Computed values

formula, symmetry, case, method, remark, result
reaction star-C4* → CCC* + C* on Si-terminated tetragonal MoSi2(112), -, star-C4: three bare carbon atoms around a fourth, rev-vdW-DF2, the surface itself rearranges, "breaking C–C bond length in the transition state 2.14 Å; ν‡ (magnitude of the imaginary frequency, fixed slab) 370 cm⁻¹; net Bader charge on the adsorbate in the activated complex -4.38 e; ZPE correction to the forward barrier -0.06 eV"
amorphous In-Ga-Zn-O (In:Ga:Zn = 2:1:1), -, "Zn atom (bonded to 4 O; 3.89 Å from the defect) at an O vacancy (charge +2; the missing O was bonded to 3 In and 1 Zn; nearest metals In at 2.1 Å, In at 2.4 Å, Zn at 2.5 Å, In at 2.8 Å and Zn at 3.1 Å)", r2SCAN, "such values missed their lab check; a learned potential made the glass; includes a lasting rearrangement of the glass; the sign means little, as η is near 1", QCC C_Q for Zn-67 -41.4 MHz; electric-field-gradient (EFG) asymmetry η 0.91
4-formula-unit perovskite SrTiO3 cell containing 1 Bi and 1 Na in place of Sr atoms, -, "lowest arrangement found, stress-free, space group Pm, pseudocubic axes a ≤ b ≤ c", r2SCAN+rVV10, not checked against measurements, lattice parameter a 3.848 Å; lattice parameter b 3.898 Å; length of lattice vector c 3.957 Å; V per formula unit 59.35 Å3; mean interoctahedral B–X–B bond angle 163.9 degrees; maximum deviation of the cell angles from 90° 0.3 degrees
"aqueous reaction in which a water molecule, assisted by NH3, cleaves the Si-F bond of Si(OH)3-F", -, "3 further explicit waters, etchant at 1 mol/L, an alternative to the lowest path found, associative path", ωB97M-V/C-PCM//B3LYP-D4, this method missed its lab check, "overall free-energy barrier ΔG‡ (25 °C, largest climb from the reactants or any earlier minimum) 42.3 kJ/mol"
wurtzite-type AlN with zinc substituted on 8.33% and hafnium on 8.33% of the cation sites, -, "stress-free, one quasi-random Al40Zn4Hf4N48 cell, lowest unconstrained path found for polarization reversal in 48 formula units", LDA, not checked against measurements, ferroelectric switching barrier 83.7 meV per formula unit
gaseous SbO2Cl⁻, -, "doublet, anion of: chlorodioxoantimony", ωB97X-D3(BJ), -, Hirshfeld charge q(Sb) 0.38 e; charge on each oxygen atom by Hirshfeld partitioning -0.52 e; Hirshfeld charge q(Cl) -0.35 e; spin population (Hirshfeld) of the antimony atom 0.31; Hirshfeld atomic spin population of each O 0.31; spin population (Hirshfeld) of the chlorine atom 0.07
SiH2Cl2 adsorbed on bare Pt(111), -, "coverage 0.94 per nm², reacted: split into SiCl2 (on Pt) and 2 × H (on Pt), 2 Si-H bonds opened", r2SCAN+rVV10, -, adsorbate Bader charge (all original atoms) 0.96 e; ΔΦ -0.14 eV
aqueous reaction H3PO4 + In(OH)2(OInF(OH)(H2O))(H2O) → P(O)(OH)2(OInF(OH)(H2O)) + In(OH)3(H2O), -, "undissociated molecules at 1 mol/L in pure water, no explicit solvent", DLPNO-CCSD(T)/CBS//B3LYP-D4 plus ωB97M-V/SMD solvation, checked against only a few measurements, free-energy change ΔG from reactants to products at 25 °C -9.0 kJ/mol
monoclinic HfO2(010) between Mo(110) electrodes, -, Mo atom (bonded to 2 O at 2.18 to 2.24 Å and 8 Mo at 2.64 to 3.22 Å; in the electrode's outer plane) in a stack, r2SCAN, one small model of the interface, net atomic charge of Mo from Bader analysis of the ground state 0.45 e
"(NH2 + H)/AlN(10-10) at full coverage (one NH2 atop each surface Al, one H atop each surface N)", -, "band of the rock of CH3 bonded to N (mixed with the antisymmetric N-C stretch of CH3 bonded to N; the 2nd highest in wavenumber of 3 such; 10 modes per cell) at the reacting site after the step N-H* + Hf(NMe2)4 → N-Hf(NMe2)3* + HNMe2, 0.9 nm² cell", PBEsol, not checked against measurements; the product may have lower forms, out-of-plane IR intensity per cell 7.5 km/mol
Ru(0001) (clean surface), -, "reaction [C2H5O]* + Ru(dmbd)(CO)3 → [C2H5O]Ru(dmbd)(CO)2* + CO (Ru(dmbd)(CO)3 = tricarbonyl(2,3-dimethylbutadiene)ruthenium) at a full inhibitor layer of ethanol (bound by EtOH → C2H5O* + ½ H2; 5.7 per nm²), 1.57 nm² cell", r2SCAN+rVV10, a spectator ligand has slipped on or left its metal; an unconfirmed saddle, reacting Ru–O bond distance at the saddle point 2.15 Å; reacting Ru–C bond distance at the saddle point 2.86 Å
amorphous InGaZnO4 surface with an OH density of 6.9 nm⁻², -, "reaction O-InCl2* + H2O → O-InCl(OH)* + HCl (co-reactant's ligand exchange; following O-H* + InCl3 → O-InCl2* + HCl; the grafted In is bonded to three O of the surface), 1.16 nm² cell", HSE06-D3(BJ)//r2SCAN+rVV10, r2SCAN+rVV10 missed its lab check on barriers; a higher saddle may lie on the way; a lower path may exist; no saddle was found; one patch of a glass that a learned potential made, energy barrier measured from the adsorbed state 1.71 eV
zinc-blende-type AlN alloyed with Gd at a cation fraction of 33.3%, -, "stress-free, one quasi-random Al32Gd16N48 cell", r2SCAN+rVV10, -, cell volume per cation 25.45 Å3
4H-CSi, "P6_3mc, #186", "interstitial oxygen atom, in its lowest form at each charge", r2SCAN, not checked against measurements, "V_rel (q = +1, E_F = VBM) 10.2 Å3; V_rel (q = +1, E_F = CBM) 10.6 Å3; dΔE_f/dε for (001) in-plane biaxial strain (positive in tension), q = +1, ε_F = 0 at the VBM -295 meV/%; strain derivative of the defect formation energy for uniaxial stress along [100] (tensile strain positive), charge state +1, E_F at the VBM, minimum over defect orientations -175 meV/%; upper limit over orientations of the formation energy vs. tensile strain slope, uniaxial stress along [100], charge +1, Fermi energy at the valence band edge -4 meV/%"
the 180° domain wall on (21-30) in wurtzite CuI, -, "an IDB* with a kink every 2½ cells, whose step moves those kinks, at +3% biaxial strain across the polar axis", r2SCAN+rVV10, this method missed its lab check, expansion normal to the domain wall -6 pm
free-standing (110) slab of monoclinic (P21/c) ZrO2 with 8 cation layers, -, with 1 × (O replaced by NH) on each face per 39 Å² cell, r2SCAN+rVV10, not checked against measurements; sensitive to the arrangement of H; the k-mesh can miss a band edge, electron affinity measured from the bulk E_C to the mean of the two surface vacuum levels 1.68 eV
"Al(CH3)2Cl + SiH4 → Al(SiH3)(CH3)Cl + CH4 (silylation, gas phase)", -, -, r2SCAN-D4//ωB97X-D3(BJ), not checked against measurements, 298 K activation enthalpy for the singlet channel measured from the separated-reactant asymptote 115.4 kJ/mol
Al2MgO4 spinel, "Fd-3m, #227", barium at the magnesium position, HSE06, a charge may not be stable, free-to-bound emission linewidth at room temperature (electron capture in charge state +1) 0.73 eV
"WF6 + SiH2Cl2 → W(SiHCl2)F5 + HF (silylation, gas phase)", -, -, transition-state theory with Eckart tunneling on r2SCAN-D4//ωB97X-D3(BJ), not checked against measurements, "log10 rate constant (cm3 molecule-1 s-1, 100 °C, high-P limit) -42.5; log10 rate constant (cm3 molecule-1 s-1, 200 °C, high-P limit) -36.5; log10 rate constant (cm3 molecule-1 s-1, 300 °C, high-P limit) -32.6; log10 rate constant (cm3 molecule-1 s-1, 400 °C, high-P limit) -29.8"
Si, Fd-3m, "ordered alloy with Sn on 1 of 32 Si sites, neutral Si31Sn cell of symmetry I-43m, in shear on (111) along [11-2], other stresses relaxed", r2SCAN, not checked against measurements; earlier instabilities weren't tested, theoretical shear strength at the first true-stress peak 8.70 GPa; engineering shear strain at peak shear stress 31.5 %; change in ideal shear strength relative to the pure host -8.0 %
TiBe12, I4/mmm, r2SCAN structure, PBEsol + Boltzmann transport with a constant mean free path, the same calculation in r2SCAN missed its lab check; so anisotropic that a polycrystal's value can lie far from the mean, "ordinary R_H at 295 K (H ∥ a, low-field limit, negative if electron-like) 1.23 ×10⁻¹⁰ m³/C; normal Hall coefficient at 295 K in a weak magnetic field parallel to c (negative for n-type conduction) 6.08 ×10⁻¹⁰ m³/C; ordinary ⟨R_H⟩ (295 K, B → 0, orientation average) 2.85 ×10⁻¹⁰ m³/C"
gas-phase dissociation InCl(NMe2)2⁻ → In(NMe2)2⁻ + Cl, -, -, ωB97M-V//ωB97X-D3(BJ), not checked against measurements, E_diss at 0 K 3.30 eV
the Σ51 (551)[1-10] symmetric tilt grain boundary in CsCl-type IrAl, -, -, RPBE, not checked against measurements, work of separation into two free surfaces 2.55 J/m²
amorphous In-Ga-Zn-O (In:Ga:Zn = 1:2:1), -, "In atom (bonded to 6 O; 3.52 Å from the defect) at an O vacancy holding one H (charge -1; as H on metal; the missing O was bonded to 1 In, 2 Ga and 1 Zn; nearest metals Ga at 1.8 Å, In at 2.0 Å, In at 2.2 Å, Zn at 2.5 Å and In at 3.2 Å)", LAK on r2SCAN geometries, "such values missed their lab check, which had only other elements; a learned potential made the glass; the structure isn't a minimum in HSE06; metals trap two of the electrons, and in HSE06 such forms are almost never as stable as charge +1", ¹¹⁵In quadrupole coupling C_Q (eQV_zz/h) -408 MHz
gaseous VOF⁺, -, "doublet, cation of: fluorooxovanadium", ωB97X-D3(BJ), -, Hirshfeld charge q(V) 1.27 e; Hirshfeld charge q(O) -0.13 e; Hirshfeld charge q(F) -0.15 e; spin population (Hirshfeld) of the vanadium atom 1.07; spin population (Hirshfeld) of the oxygen atom -0.12; spin population (Hirshfeld) of the fluorine atom 0.05
amorphous In-Ga-Zn-O (In:Ga:Zn = 10:1:1), -, hydroxyl's O at interstitial H (charge +1), r2SCAN ΔSCF, "a learned potential made the glass; without the cell's charged background, about 0.2 eV higher per unit of positive charge; some sites aren't minima in HSE06; some sites include a lasting rearrangement of the glass", "site-averaged O 1s CLS (15 sites, site BE minus mean O BE in the defect-free film) 1.59 eV; minimum ΔE_B(O 1s) over 15 sites, referenced to the mean for O in the defect-free film 0.79 eV; XPS binding-energy shift of O 1s from the oxygen average in the defect-free film (highest value among 15 sites) 2.32 eV; ΔE_B(O 1s) relative to the O average in the defect-free film (mean of the 4 sites coordinated to 2 In) 1.47 eV; relative O 1s binding energy (O mean in the defect-free film set to zero), mean across the 4 sites with 2 In + 1 Zn coordination 1.68 eV; ΔE_B(O 1s) relative to the O average in the defect-free film (mean of the 7 sites coordinated to 3 In) 1.61 eV"
gaseous Pt(dmae)2, -, dmae: 2-dimethylaminoethoxo, PBE0-D3(BJ), -, "permanent dipole moment 0.43 D; highest occupied molecular orbital eigenvalue, ε_HOMO -4.73 eV; calculated frontier orbital energy gap 4.54 eV; zero-point correction 767.0 kJ/mol; standard molar entropy at 298 K 495 J/(mol K); harmonic ν̃ of the most intense IR band 3029 cm⁻¹"
α-quartz SiO2(0001) with 9.7 F per nm², -, "recoil ejection of SiF2 from the surface, kick along the outward normal to the group SiF2 as a whole, which has 2 Si-O bonds to the surface and whose Si lies 1.29 Å below the highest atom, 1.44 nm² cell at 0 K", r2SCAN, -, mean length of its Si-O bonds to the surface (before the kick) 1.60 Å; mean Si-F bond length within the group (before the kick) 1.58 Å; group Bader charge q_Bader before recoil 1.61 e; Bader charge on the kicked Si atom before the kick 3.26 e; mean partial charge from Bader analysis on the oxygen attached to it before momentum transfer -1.61 e
adsorbate-free Ir(111) surface, -, "ordered monolayer of the thiol C18H38S (R-SH → RS* + ½ H2, R = octadecyl), 5.24 molecules per nm², 1 per cell", rev-vdW-DF2, this kind of calculation missed its lab check; such changes were mostly too negative, work function change upon coating -2.33 eV
"amorphous Si2N2O surface terminated with 1.7 NH2, 3.4 OH and 3.4 NH groups per nm²", -, "band of the antisymmetric N-H stretch of NH2 bonded to Si (2 modes per cell), 1.2 nm² cell", rev-vdW-DF2, "one small patch, and a learned potential made the glass", average length of the stretching bonds 1.020 Å
"hydroxylated monoclinic HfO2(-111) surface (2.3 terminal OH/nm², 2.3 bridging OH/nm²)", -, "surface Hf atom (bonded to 6 O, and to Co of the adsorbate; 1.6 Å below the adsorbate-free surface's top heavy atom) beside intact adsorbed CoCp(CO)2, coverage 0.76 per nm²", r2SCAN ΔSCF on r2SCAN+rVV10 geometries, "its lab check passed, but had no case like this; a bond of the surface opens; less sure for a transition metal in a compound", "Hf 4f7/2 core-level shift excluding final-state screening, relative to the same line of the substrate 0.25 eV"
a shorted capacitor of tetragonal (P4mm) PbTiO3 (001) between VO2-ended SrVO3(001) electrodes, -, "17 cation planes thick, ending in PbO, cubic perovskite SrVO3 strained to fit the film, abrupt single-domain model, planes counted from the interface that the polarization points away from", r2SCAN+rVV10, not checked against measurements, Fermi-level density of states of cation layer 7 1.8e-05 per eV per cation; Fermi-level density of states of cation layer 8 9.7e-05 per eV per cation; Fermi-level density of states of cation layer 9 0.00016 per eV per cation; Fermi-level density of states of cation layer 10 0.0077 per eV per cation; Fermi-level density of states of cation layer 11 0.0012 per eV per cation; Fermi-level density of states of cation layer 12 0.14 per eV per cation